SiO2 on Si(001) under 1.5% biaxial compression, O atom (bonded to 2 Si at 1.62 to 1.65 Å with an angle of 131°; 3.1 Å from the defect's centre; 1.5 Å into the amorphous SiO2 from the interface) at a Si dangling bond (backed by three Si, a centre of the Pb family) (charge 0; spin moment 1 μB; 0.9 Å into the Si from the interface) in a stack by r²SCAN ΔSCF on HSE06 geometries (remark: atoms' shifts narrowly missed their lab check; one small model of the interface; the mean of any spin-split line) -> defect-induced shift in the O 1s binding energy of the same atom -0.04 eV
adsorbed CH2CHCHCCCH2 on Al/Ir-terminated IrAl(110) by rev-vdW-DF2 -> d(C_ads–Ir_surf), shortest 2.08 angstrom, d(C_ads–Al_surf), shortest 2.27 angstrom, r_max(C–C), adsorbate-internal bonds 1.49 angstrom